Computed values

Q: What does r2SCAN+rVV10 give for a gain peak (mostly the bend of CH bonded to two C and Ir) in the infrared difference spectrum (after less before, reacting groups only, field normal to the surface, 20 cm-1 line width) of the step Pt(MeCp)Me3 → Pt(MeCp)Me2* + Me* on pristine Ir(111) (slab model with a cell area of 1.0 nm²) (remark: such values missed their lab check in r2SCAN+rVV10; other bonds also changed, which the equation doesn't show; the product may have lower forms)?
A: The harmonic vibrational frequency is 1279 cm-1.